Calculated properties

amorphous InGaZnO4 (a-InGaZnO4), O atom (bonded to 1 In, 1 Ga and 2 Zn; 3.26 Å from the defect) at an O vacancy holding one H (charge +1; as H on metal; the missing O was bonded to 2 In, 1 Ga and 1 Zn; nearest metals Ga at 2.0 Å, In at 2.3 Å, Zn at 2.3 Å, In at 2.4 Å and Zn at 3.3 Å) | LAK on r2SCAN geometries (remark: such values missed their lab check; a learned potential made the glass) | ¹⁷O quadrupole coupling constant (C_Q) -2.24 MHz